First-principles data

crystal, symmetry, system, functional, remark, surface energy σ [J/m2]
(101̄0) Sc₈Te surface, P6̄2m, 7.2 Å film, vdW-DF2, doubtful: it includes the strain energy of another functional's geometry, 1.25
(100) C₄NiSc₃ surface, Immm, 8.5 Å film, MS-B86bl, doubtful: it includes the strain energy of another functional's geometry, 2.11
Cd5S2Se2Te, Cm, "(010) surface, 4.3 Å film", r2SCAN+SOC, doubtful: it includes the strain energy of another functional's geometry, 0.30
HfRuPtSi2, I-4m2, "(100) surface, 5.9 Å film", DFT (r2SCAN), -, 2.23